Computed values

| crystal | symmetry | case | theory | result |
|---|---|---|---|---|
| V2Cr3CP3 | P63/mcm | - | PBE | maximum spin magnetic moment on a single atom 0.000 μ_B |
| Ni2AsBi | P-6m2 | +1.5% equibiaxial strain in (0001), other strain components zero | PBE | calculated VBM–CBM gap 0.0 eV |